DFT results

At the PBE+D3(BJ) level, a two-dimensional (2D) nanosheet of Pt₃Te₂ in I4/mmm, tetragonal (number of layers: 4) shows a work function of 3.76 eV. According to optB86b-vdW, 1T-titanium ditelluride in P-3m1, trigonal has a density of states within about 0.2 eV of the Fermi level of 0.501 states/eV per atom and a mean Fermi velocity of 3.965 10⁵ m/s.